Task: estimate the PBEsol result for Ti2Co2Cu (space group No. 71).
Answer: formation energy -0.24 eV atom⁻¹

Q: What does r2SCAN+D3(BJ) give for In6PAs5 (space group No. 21)?
A: The formation energy is -0.37 eV atom⁻¹.

Task: estimate the HSE06 result for La2InSn3Al4 (space group No. 38).
Answer: formation energy -0.26 eV atom⁻¹

Task: estimate the PBEsol result for CdCuAg4 (space group C2/m).
Answer: formation energy 0.02 eV atom⁻¹

Task: estimate the MACE-MPA-0 (machine-learned potential) result for Zr2FeRh (space group No. 123).
Answer: formation energy -0.50 eV atom⁻¹

Task: estimate the MS1 result for Ca6SnO8 (space group Fm-3m).
Answer: formation energy -2.84 eV atom⁻¹

Q: What does SG4 give for WAg3 (space group No. 47)?
A: The formation energy is 0.56 eV atom⁻¹.

Task: estimate the r2SCAN result for Zn2SnSeS3 (space group No. 8).
Answer: formation energy -0.72 eV atom⁻¹

Q: What does PET-MAD-S 1.6 (machine-learned potential) give for PbZn3S4 (space group No. 121)?
A: The formation energy is -0.80 eV atom⁻¹.

Q: What does PET-MAD-S 1.6 (machine-learned potential) give for BaSrCdF6 (space group Imm2)?
A: The formation energy is -3.63 eV atom⁻¹.

Task: estimate the mBEEF result for Zr2SnN (space group R-3m).
Answer: formation energy -1.15 eV atom⁻¹

Q: What does r2SCAN+SOC give for ordered Hf0.5Ti0.5Ag (space group No. 99)?
A: The formation energy is -0.07 eV atom⁻¹.

Q: What does SevenNet-l3i5 (machine-learned potential) give for Hf2CuSn (space group No. 123)?
A: The formation energy is -0.20 eV atom⁻¹.

Q: What does vdW-DF2 give for ZnSc4P4S (space group No. 160)?
A: The formation energy is -1.13 eV atom⁻¹.

Q: What does PBEsol give for Ba3Mg3Sb2AsH3 (space group No. 146)?
A: The formation energy is -0.80 eV atom⁻¹.

Task: estimate the PBEsol result for CdMg2SeTe2 (space group No. 21).
Answer: formation energy -0.71 eV atom⁻¹

Q: What does r2SCAN+D3(BJ)+SOC give for ordered CuHgScTe0.5S2.5 (space group No. 1)?
A: The formation energy is -0.93 eV atom⁻¹.

Task: estimate the PBEsol result for Ta2NbMo3 (space group R-3m).
Answer: formation energy 0.04 eV atom⁻¹

Task: estimate the LDA result for LiGeP (space group P3m1).
Answer: formation energy -0.30 eV atom⁻¹

Q: What does HSE06 give for NbV5Ir2 (space group P-4m2)?
A: The formation energy is -0.58 eV atom⁻¹.

Q: What does r2SCAN give for KTiF2Cl2 (space group No. 123)?
A: The formation energy is -2.81 eV atom⁻¹.

Task: estimate the optB86b-vdW result for PdZn3 (space group No. 194).
Answer: formation energy -0.32 eV atom⁻¹

Task: estimate the vdW-DF-cx result for Al3P2Sb (space group No. 115).
Answer: formation energy -0.40 eV atom⁻¹

Q: What does HSE06 give for SrLaAu2P2 (space group No. 164) (remark: doubtful: it includes the strain energy of another functional's geometry)?
A: The formation energy is -1.04 eV atom⁻¹.

Q: What does PBEsol give for Cs2BaSn2Te4 (space group No. 12)?
A: The formation energy is -0.91 eV atom⁻¹.

Q: What does PBEsol give for ordered Hf1.5Ti0.5Rh (space group No. 99)?
A: The formation energy is -0.59 eV atom⁻¹.

Q: What does r2SCAN give for ordered CaAl2Se1.5S2.5 (space group No. 1)?
A: The formation energy is -1.55 eV atom⁻¹.

Q: What does PBEsol give for BeInAlS4 (space group I-4)?
A: The formation energy is -0.91 eV atom⁻¹.

Q: What does rev-vdW-DF2 give for Ag6InSn (space group No. 225) (remark: doubtful: it includes the strain energy of another functional's geometry)?
A: The formation energy is 0.02 eV atom⁻¹.

Task: estimate the r2SCAN result for AuAlTe2 (space group No. 122).
Answer: formation energy -0.35 eV atom⁻¹

Task: estimate the WC result for ordered Al0.25Sc0.25In0.5N (space group No. 166) (remark: doubtful: it includes the strain energy of another functional's geometry).
Answer: formation energy -0.68 eV atom⁻¹

Task: estimate the r2SCAN+rVV10 result for TiPt2In (space group Fm-3m) (remark: doubtful: it includes the strain energy of another functional's geometry).
Answer: formation energy -0.75 eV atom⁻¹